{"compound": "Cs₂H₂SSe", "space_group": "P1̄", "system": "at 1.5 GPa", "method": "revPBE0", "threshold energy for strong absorption (10 per micrometer) [eV]": 5.789, "reflectance (589 nm) [%]": 8.528, "index of refraction n for 589 nm light": 1.825, "k at 589 nm": 0.000, "index of refraction n for 193 nm light": 2.428, "k at 193 nm": 0.399}
{"compound": "SnSeO₅", "space_group": "C2/c", "method": "DSH", "threshold energy for strong absorption (10 per micrometer) [eV]": 6.703, "reflectance (589 nm) [%]": 6.704, "index of refraction n for 589 nm light": 1.699, "k at 589 nm": 0.000, "index of refraction n for 193 nm light": 1.992, "k at 193 nm": 0.120}
{"compound": "Zn₃InAlSe₆", "space_group": "R3", "system": "biaxially strained by +3% in the (0001) plane", "method": "GGA-PBEsol", "threshold energy for strong absorption (10 per micrometer) [eV]": 2.673, "reflectance (589 nm) [%]": 26.41, "index of refraction n for 589 nm light": 3.097, "k at 589 nm": 0.221, "index of refraction n for 193 nm light": 1.934, "k at 193 nm": 2.258}
{"compound": "stannite-type Ag₂ZnSnS₄", "method": "GGA-PBEsol", "threshold energy for strong absorption (10 per micrometer) [eV]": 1.794, "reflectance (589 nm) [%]": 24.88, "index of refraction n for 589 nm light": 2.820, "k at 589 nm": 0.651, "index of refraction n for 193 nm light": 2.139, "k at 193 nm": 1.843}